At the r2SCAN meta-GGA level, K3SrGaSn3 (Cc, no. 9) shows a cell volume per atom of 36 Å^3/atom.
At the r2SCAN meta-GGA level, Co5(PO4)3 (C2, no. 5) shows a mass per unit volume of 3.50 g/cm3, a cohesive energy of 5.09 eV/atom and a total DOS at the Fermi energy of 0.17 per eV per atom.
According to HSE06 hybrid DFT, Lu2HfO5 (C2/c) has a computed E_g of 6.2 eV.
At the r2SCAN meta-GGA level, Li3Ni2OsO6 (C2/m) shows a cell volume per atom of 9 Å^3/atom.
At the r2SCAN+rVV10 level, Ta2NiOsSe (P4/nmm, no. 129) shows an enthalpy of formation of -0.4 eV/atom.
According to r2SCAN meta-GGA, Rb2HgO2 (I4/mmm) has a mass per unit volume of 5.50 g/cm3, a decomposition energy ΔE_d (compound minus competing phases) of -249 meV atom⁻¹ and a cohesive energy of 2.68 eV/atom.
At the HSE06 hybrid DFT level, perovskite strontium germanate shows an enthalpy of formation of -2.3 eV/atom.
According to DFT (PBE), Y2RuZn3 (R-3m, no. 166) (compare: mixture) has a DFT-PBE atomic volume of 18.52 Å^3/atom and an energy of formation calculated with the PBE functional of -0.383 eV/atom.
According to r2SCAN+rVV10, CsMoBr3 (P-6m2) (remark: the magnetic order is undecided) has a largest local moment of 0.70 Bohr magnetons, a saturation magnetisation μ_0M_s of 0.00 T and a FM stabilisation energy against the most favourable competing order of 0.0 meV per magnetic atom.
At the r2SCAN meta-GGA level, Hf3In (R3m) shows a magnetization M of 0.0 μB/atom.
At the r2SCAN meta-GGA level, LiSr2F4 (P-3m1, no. 164) shows a cell volume per atom of 17 Å^3/atom.
According to r2SCAN meta-GGA, Na2ZnS2 (P-4m2, no. 115) has an enthalpy of formation of -1.1 eV/atom.
At the PBEsol+DMFT at 600 K level, SrTi2O2F4 (I4/mmm, no. 139) (double counting: following, kelvin: 600) shows a magnetic-ion PDOS normalized to the total DOS at the poorer DMFT gap edge (0 when the gap is absent or determined by a wide band) of 0.0 %.
At the PBE0 level, elpasolite CLYC shows an enthalpy of formation of -2.3 eV/atom.
According to r2SCAN meta-GGA, LiEu4InN2 (P-6m2, no. 187) has a magnetization M of 3.6 μB/atom.
At the DFT (PBE) level, Nb4VRh3 (P-4m2) shows a mass per unit volume of 9.42 g/cm3, a decomposition energy ΔE_d (compound minus competing phases) of 85 meV atom⁻¹, a cohesive energy of 6.59 eV/atom and a total DOS at the Fermi energy of 1.06 per eV per atom.
According to r2SCAN meta-GGA, Mn3OsH (P63/mmc) has a magnetization M of 0.0 μB/atom.
At the DFT (PBE) level, EuIr4B4 (P4_2/n, no. 86) shows a mass per unit volume of 13.63 g/cm3, a decomposition energy ΔE_d (compound minus competing phases) of -35 meV atom⁻¹, a cohesive energy of 6.77 eV/atom and a total DOS at the Fermi energy of 0.64 per eV per atom.
At the an independent-particle absorption spectrum with spin-orbit coupling (PBE, with HSE06's shift) level, LiAuCl2 (R-3m, no. 166) (gap: HSE06, wavelength: 589, thickness: 500) shows a SOC-corrected Abbe value of 23.2.
According to r2SCAN+U, copper(I) vanadate (I-42m, no. 121) has a magnetization M of 0.0 μB/atom.
At the HSE06 hybrid DFT level, TiBr2F (P4_2/mmc, no. 131) shows a computed minimum direct band gap of 2.74 eV.
According to DFT (PBE), Cu2CrSe4 (I-42m, no. 121) has a computed E_g of 0.1 eV.
At the r2SCAN+rVV10 level, Tl4BaTe3 (P4/ncc, no. 130) shows a shear modulus of 12 GPa and an elastic modulus (E) of 30 GPa.
According to DFT (PBEsol), Sr4Lu6O13 (P2_1/m, no. 11) (compare: mixture) has a volume calculated with the PBEsol functional of 14.01 Å^3/atom and an E_f (PBEsol) of -3.332 eV/atom.
At the r2SCAN meta-GGA level, Cs3PdH5 (P4/mbm, no. 127) shows a cell volume per atom of 23 Å^3/atom.
At the HSE06 hybrid DFT level, ruarsite (RuAsS) shows a computed E_g of 1.6 eV. As measured, it has an optical gap of 1.2 eV (arsenopyrite type, 298 K, approximate, diffuse reflectance).
According to r2SCAN+D4, arsenic trioxide (Pnma, no. 62) has a mass per unit volume of 4.66 g/cm3 and a decomposition energy ΔE_d (compound minus competing phases) of 234 meV atom⁻¹. When As2O3 (amorphous) is measured, the density is 3.7 g/cm³.
At the r2SCAN meta-GGA level, MoFeB2 (Pnma) shows a mass per unit volume of 7.75 g/cm3, a cohesive energy of 5.99 eV/atom and a total DOS at the Fermi energy of 0.407 per eV per atom.
At the r2SCAN meta-GGA level, Fe2RhAl2 (I4/mmm, no. 139) shows a mass per unit volume of 7.00 g/cm3, a decomposition energy ΔE_d (compound minus competing phases) of 25 meV atom⁻¹, a cohesive energy of 4.97 eV/atom and a total DOS at the Fermi energy of 0.52 per eV per atom.
At the r2SCAN meta-GGA level, KCuNi2S4 (I-4m2, no. 119) shows a cell volume per atom of 19 Å^3/atom.
According to DFT (PBEsol), K2NbP2 (Ibam, no. 72) has a cell volume per atom of 29 Å^3/atom.
At the r2SCAN+U level, CrCO3 (P2_1/m, no. 11) shows an enthalpy of formation of -1.7 eV/atom.